Calculated properties

With DFT-r2SCAN, we obtain for an O atom (bonded to 2 In and 2 Zn; 2.90 Å from the defect) at an O vacancy holding two H (charge 0; as two H on metals; the missing O was bonded to 4 In; nearest metals In at 2.3 Å, In at 2.6 Å, In at 2.6 Å, In at 2.8 Å and Zn at 3.0 Å) in amorphous In-Zn oxide (In:Zn = 1:2) (remark: not checked against measurements; a learned potential made the glass; with the core hole its sign may differ) an O 1s binding energy shift in the initial-state approximation, relative to the O mean in the pristine film of 0.21 eV and an initial-state O 1s core-level binding energy shift relative to the same atom in the defect-free structure of -0.04 eV.
With r2SCAN + spin-orbit coupling, we obtain for A15 Mo3Al (space group Pm-3n) (remark: not checked against measurements) an electron-phonon coupling strength λ of 0.333, a transport lambda from the Eliashberg transport spectral function, 2∫α²_trF(ω)/ω dω of 0.343 and an ω_log of 24.6 meV.
With a collision-limit estimate on ωB97M-V//PBE0-D3(BJ), we obtain for the gas-phase reaction In(MeCp) → In + MeCp (remark: not checked against measurements; spin-orbit coupling is treated only roughly) a log10(k∞,max/s⁻¹) at 200 °C of -15.6, a log10(k∞,max/s⁻¹) at 300 °C of -10.0 and a log10(k∞,max/s⁻¹) at 400 °C of -6.0.
Calculations on one H2O molecule on free-standing monolayer h-BN with a ten-atom hole (two fused rings) whose 8 rim atoms each carry one H (the relaxed defect's two sides differ, and one is called the upper) with r2SCAN+rVV10 (remark: the molecule can also react with the sheet) yield a zero-point energy correction at the permeation transition state relative to the free gas of 0.053 eV.